Relaxed structures from a DFT study of these cases:
- HfCl4 adsorbed on a full inhibitor layer of butylphosphonic acid (bound by BuPO3H2 + OH* → PC4H10O3* + H2O; 1.4 per nm²) on amorphous WO3 with 4.1 OH per nm² (a model of tungsten's native oxide)
- the reaction [C4H9O3P]H* + HfCl4 → [C4H9O3P]HfCl3* + HCl at a full inhibitor layer of butylphosphonic acid (bound by BuPO3H2 + OH* → PC4H10O3* + H2O; 1.4 per nm²) on amorphous WO3 with 4.1 OH per nm² (a model of tungsten's native oxide)
- the reaction O-H* + HfCl4 → O-HfCl3* + HCl at a full inhibitor layer of butylphosphonic acid (bound by BuPO3H2 + OH* → PC4H10O3* + H2O; 1.4 per nm²) on amorphous WO3 with 4.1 OH per nm² (a model of tungsten's native oxide)
- HfCl4 adsorbed on a full inhibitor layer of butylphosphonic acid (bound by BuPO3H2 + OH* → PC4H10O3* + H2O; 1.4 per nm²), less one molecule per cell, on amorphous WO3 with 4.1 OH per nm² (a model of tungsten's native oxide)
- the reaction [C4H9O3P]H* + HfCl4 → [C4H9O3P]HfCl3* + HCl at a full inhibitor layer of butylphosphonic acid (bound by BuPO3H2 + OH* → PC4H10O3* + H2O; 1.4 per nm²), less one molecule per cell, on amorphous WO3 with 4.1 OH per nm² (a model of tungsten's native oxide)
- the reaction O-H* + HfCl4 → O-HfCl3* + HCl at a full inhibitor layer of butylphosphonic acid (bound by BuPO3H2 + OH* → PC4H10O3* + H2O; 1.4 per nm²), less one molecule per cell, on amorphous WO3 with 4.1 OH per nm² (a model of tungsten's native oxide)

They can include metastable forms and reference structures, such as a clean host or a free molecule. Learned potentials proposed many of the starting structures, and made any amorphous part.

A slab (C4Cl4H15HfO77PW24), relaxed in r2SCAN+rVV10 with the first 41 atoms held:
126
Lattice="13 0 0 -6.5 11.2583 0 0 0 27.5" pbc="T T F"
O 9.265 6.312 6
O 4.03 7.802 6.834
O 5.083 1.396 6.901
O 6.802 7.093 6.995
W 8.525 6.497 7.505
O 9.619 2.319 7.848
W 5.19 7.299 7.954
O -4.59 11.031 8.09
O 8.461 4.839 8.161
O -3.351 7.589 8.39
W 5.209 1.922 8.495
O -0.436 8.037 8.541
O 4.078 3.421 8.591
O 6.772 2.964 8.651
O 0 2.267 8.779
O 4.562 5.848 8.786
O 1.914 5.646 9.039
W 8.707 3.062 9.056
O 5.324 8.605 9.173
O 6.236 0.538 9.312
O -2.498 9.727 9.434
O 3.776 1.086 9.534
O 7.17 6.813 9.628
W -1.751 8.041 9.59
W 3.143 4.679 9.686
W -3.952 10.958 9.659
O -5.116 9.355 10.006
O -2.032 6.262 10.066
O 8.383 1.628 10.191
O 9.856 3.882 10.182
O 2.038 3.284 10.321
W 0.402 2.379 10.407
O 1.269 0.734 10.642
W 6.707 8.163 10.662
O -0.513 4.042 10.75
W 7.045 0.512 11.014
O 11.819 1.503 11.228
O 2.555 7.682 11.188
O 1.342 10.29 11.179
O 3.686 5.254 11.291
O -0.996 8.367 11.286
O 5.667 9.835 11.301
W -1.929 4.96 11.42
O 5.258 7.308 11.639
O 5.389 0.172 11.747
O -3.491 10.373 11.763
O 9.234 5.725 11.975
O 7.725 7.873 12.203
W 5.089 11.233 12.196
O -1.011 6.098 12.446
W 3.569 7.046 12.384
O 7.28 1.656 12.534
O 3.26 1.666 12.568
O 0.641 2.638 12.71
O 10.585 3.709 12.737
O 3.434 10.998 12.696
W 3.882 0.13 12.929
W -0.74 8.157 13.218
W 8.769 6.783 13.346
O -2.72 7.72 13.29
O 1.018 8.779 13.314
O 2.297 6.086 13.512
O 3.597 8.483 13.568
O -1.383 9.708 13.68
O 6.066 11.202 13.668
O 7.243 5.888 14.038
O 4.598 5.849 14.081
O 5.295 0.941 14.226
W 6.797 1.883 14.343
O 6.116 3.486 14.345
O 2.622 3.568 14.285
W 0.787 3.119 14.388
W 2.323 9.76 14.385
O 7.945 0.049 14.47
O 8.688 2.885 14.486
O 9.72 5.454 14.507
O -3.725 10.909 14.487
W 10.24 3.703 14.608
O -0.741 4.073 14.576
O 11.001 1.812 14.76
O -0.586 7.313 14.826
O -4.669 8.142 14.888
W 2.998 5.262 15.086
O 3.968 10.503 15.342
O 0.553 1.653 15.357
W 6.042 5.499 15.415
H -0.812 6.636 15.532
W 11.811 0.423 15.612
W -4.602 9.775 15.607
O 1.805 9.031 15.845
O 1.32 4.486 15.962
O 6.725 10.375 16.035
O 4.377 4.654 16.129
O 7.036 1.825 16.248
O 2.656 6.688 16.165
O 6.037 6.98 16.24
H 2.114 7.519 16.188
H 0.574 5.034 16.373
O 10.407 3.88 16.502
O 7.075 4.528 16.613
H 7.532 1.137 16.704
H 7.138 3.547 16.655
O -0.793 5.666 16.856
O -3.696 9.674 17.036
O 11.632 0.965 17.263
H 8.849 6.273 17.285
H 1.612 3.084 17.638
P -1.671 4.654 17.551
H -2.844 7.342 17.787
C -3.558 6.598 18.147
O -0.855 3.542 18.225
Cl 1.751 1.983 18.308
C -2.789 5.4 18.713
H 8.093 8.146 18.748
H 6.781 6.001 18.824
H 9.54 4.607 19.055
C 8.52 7.24 19.185
Hf -0.97 1.773 19.266
Cl 9.719 1.674 19.607
H -2.179 5.698 19.573
C 7.393 6.336 19.664
Cl 6.367 10.854 19.669
H -3.877 7.573 20.037
H 7.765 5.448 20.182
H 6.744 6.868 20.361
Cl -0.309 2.776 21.271

A slab (C4Cl3H14HfO77PW24), relaxed in r2SCAN+rVV10 with the first 41 atoms held:
124
Lattice="13 0 0 -6.5 11.2583 0 0 0 27.5" pbc="T T F"
O 9.265 6.312 6
O 4.03 7.802 6.834
O 5.083 1.396 6.901
O 6.802 7.093 6.995
W 8.525 6.497 7.505
O 9.619 2.319 7.848
W 5.19 7.299 7.954
O -4.59 11.031 8.09
O 8.461 4.839 8.161
O -3.351 7.589 8.39
W 5.209 1.922 8.495
O -0.436 8.037 8.541
O 4.078 3.421 8.591
O 6.772 2.964 8.651
O 0 2.267 8.779
O 4.562 5.848 8.786
O 1.914 5.646 9.039
W 8.707 3.062 9.056
O 5.324 8.605 9.173
O 6.236 0.538 9.312
O -2.498 9.727 9.434
O 3.776 1.086 9.534
O 7.17 6.813 9.628
W -1.751 8.041 9.59
W 3.143 4.679 9.686
W -3.952 10.958 9.659
O -5.116 9.355 10.006
O -2.032 6.262 10.066
O 8.383 1.628 10.191
O 9.856 3.882 10.182
O 2.038 3.284 10.321
W 0.402 2.379 10.407
O 1.269 0.734 10.642
W 6.707 8.163 10.662
O -0.513 4.042 10.75
W 7.045 0.512 11.014
O 11.819 1.503 11.228
O 2.555 7.682 11.188
O 1.342 10.29 11.179
O 3.686 5.254 11.291
O -0.996 8.367 11.286
O 5.675 9.836 11.305
W -1.931 4.958 11.42
O 5.262 7.308 11.639
O 5.386 0.172 11.743
O -3.493 10.381 11.761
O 9.236 5.727 11.978
O 7.733 7.879 12.201
W 5.098 11.234 12.201
O -1.012 6.094 12.449
W 3.568 7.043 12.383
O 7.276 1.651 12.534
O 3.263 1.681 12.555
O 10.579 3.707 12.734
O 3.444 10.995 12.691
O 0.632 2.658 12.752
W 3.88 0.145 12.924
W -0.74 8.16 13.212
W 8.762 6.786 13.345
O -2.717 7.709 13.312
O 1.013 8.771 13.314
O 2.301 6.069 13.498
O 3.591 8.473 13.57
O -1.389 9.707 13.671
O 6.07 11.205 13.679
O 7.242 5.885 14.029
O 4.603 5.842 14.07
O 5.289 0.935 14.228
W 6.794 1.879 14.345
O 2.622 3.539 14.343
O 6.11 3.481 14.335
W 0.775 3.126 14.435
W 2.321 9.752 14.395
O 7.948 0.041 14.465
O 8.68 2.87 14.467
O 9.71 5.446 14.517
O -3.743 10.924 14.474
W 10.227 3.701 14.604
O -0.789 4.049 14.613
O 10.98 1.79 14.769
O -0.572 7.315 14.833
O -4.689 8.153 14.876
W 3.003 5.261 15.083
O 3.973 10.472 15.331
O 0.525 1.666 15.413
W 6.04 5.492 15.409
H -0.868 6.635 15.484
W 11.794 0.413 15.62
W -4.611 9.786 15.594
O 1.788 9.027 15.85
O 1.264 4.592 15.866
O 4.384 4.653 16.126
O 6.721 10.383 16.058
O 7.041 1.832 16.243
O 2.707 6.701 16.161
O 6.042 6.973 16.235
H 2.126 7.5 16.202
H 0.519 5.081 16.342
O 10.343 3.847 16.518
H 7.134 3.535 16.631
O 7.081 4.52 16.6
H 7.631 1.246 16.736
O -0.841 5.6 16.95
O -3.685 9.677 17.009
H 8.762 6.317 17.219
O 11.537 0.925 17.274
P -1.79 4.635 17.594
H -2.918 7.351 17.762
C -3.666 6.628 18.098
O -1.081 3.489 18.371
H 7.97 8.184 18.638
C -2.955 5.411 18.692
H 6.688 6.009 18.783
Cl 9.065 1.169 18.902
H 9.332 4.636 18.992
C 8.401 7.297 19.108
Hf 11.325 1.796 19.247
H -2.391 5.684 19.591
C 7.277 6.401 19.614
Cl -0.014 0.283 19.87
H -4.004 7.663 19.952
H 7.653 5.553 20.19
H 6.606 6.961 20.266
Cl 10.941 2.805 21.326
